Calculated properties

[r2SCAN50] Ba4Zn2PNAs2 (Pm), -1.5% (001) biaxial strain: calculated lowest direct bandgap = 3.292 eV
[vdW-DF3-opt2] calcium lead bromide (Ca2PbBr6) (P-31m) (remark: without LO-TO splitting): highest-frequency Γ mode without LO–TO splitting = 206 cm-1
[GGA-PBEsol] MoCr3Al2C2 (P3m1): bulk modulus B = 203 GPa
[HSE] Si4CSn3 (Cm), at a pressure of 1.5 GPa: calculated VBM–CBM gap = 0.00 eV
[GGA-PBEsol] RhRu7 intermetallic (Fm-3m), constrained to the RhCo7 lattice: calculated VBM–CBM gap = 0.00 eV
[r²SCAN] magnesium silver scandium selenide (MgAgScSe3) (Cm): bulk modulus B = 50 GPa
[PET-OMat-S (machine-learned potential)] strontium lead selenide (SrPbSe2) (P4/mmm): polycrystalline shear modulus in the Voigt-Reuss-Hill approximation = 25.11 GPa, E_VRH = 62.81 GPa, maximum phonon frequency at Γ (simulation cell) = 143.3 cm-1, VRH Poisson's ratio = 0.251, speed of sound (longitudinal, polycrystalline) = 3.509 km s⁻¹, S-wave velocity of the polycrystalline material = 2.023 km s⁻¹
[HSE06+D3(BJ)] C7H11NO5 (P-1) (remark: doubtful: the cell may not be fully relaxed): electron band mass = 5.96 m0
[WC] Sr4GaSi3 (Pmm2), +1% uniaxial strain along [001], other dimensions held: electronic density of states near the Fermi level (within about 0.2 eV) = 0.357 states/eV per atom
[GGA-PBEsol] LaPt2Pb2 intermetallic (P4/nmm): volume per atom = 24.0 Å³/atom
[MS-PBEl] Ru3Ni3Ge2Si2 (Cm): electronic density of states near the Fermi level (within about 0.2 eV) = 0.664 states/eV per atom
[r²SCAN] V3Pd2Pt intermetallic (P4/mmm), +1.6% uniaxial deformation along [110]: length of lattice vector a = 2.682 angstrom, c lattice constant = 11.66 angstrom, calculated density = 11.10 g/cm^3, mean nearest-neighbor separation = 2.682 angstrom, shortest V–neighbor distance in the first coordination shell = 2.682 angstrom, longest V–neighbour distance in the first coordination sphere = 2.736 angstrom
[LDA] MnRu5Al4 intermetallic (P4/mmm): net magnetization = 0.21 Bohr magnetons per atom
[PET-OMat-S+D3(BJ) (machine-learned potential)] ordered Ga0.75Al0.25As0.75Sb0.25 (R3m), -2.4% (0001) biaxial strain: volume per atom = 23.5 Å³/atom
[LDA] vanadium silicide (V7Si) (I4/mmm): volume per atom = 12.5 Å³/atom
[LDA] ordered Ba1.5Ca0.5HfSe4 (P-3m1): electron band mass = 0.40 m0
[SevenNet-l3i5 (machine-learned potential)] zirconium tantalum aluminum carbide (Zr3TaAl2C2) (P-3m1): c44 = 70.41 GPa, VRH Poisson's ratio = 0.295, speed of sound (longitudinal, polycrystalline) = 5.751 km s⁻¹, S-wave velocity of the polycrystalline material = 3.101 km s⁻¹, elastic Debye temperature θD = 401.8 K
[BEEF-vdW] Ca2Cu3PdGe2P2 (C2), +2.4% (001) biaxial strain: electronic density of states near the Fermi level (within about 0.2 eV) = 0.260 states/eV per atom
[r²SCAN] Sr2MgMoO6 (P-1): median ħω of optical transitions = 7.923 eV
[GGA-PBEsol] AcInOSe2 (P4/nmm): ΔHf = -1.80 eV per atom
[PET-OMat-S+D3(BJ) (machine-learned potential)] Ca2CdPSb (Cmc2_1), -0.5% uniaxial deformation along [100]: volume per atom = 25.8 Å³/atom
[GGA-PBEsol] Sc3Pt4Zn2 intermetallic (C2/m): electronic density of states near the Fermi level (within about 0.2 eV) = 0.425 states/eV per atom, polycrystalline shear modulus in the Voigt-Reuss-Hill approximation = 42.08 GPa, E_VRH = 114.4 GPa, VRH Poisson's ratio = 0.359, speed of sound (longitudinal, polycrystalline) = 4.047 km s⁻¹, S-wave velocity of the polycrystalline material = 1.897 km s⁻¹
[GGA-PBEsol] Sr2FeAsO6 (I4/m), antiferromagnetic order between adjacent (001) planes: net magnetization = 0.00 Bohr magnetons per atom
[LDA] cesium iron selenide (Cs3FeSe4) (I4/mmm) (remark: not the ground state; doubtful: it includes the strain energy of another functional's geometry): ΔHf = -0.58 eV per atom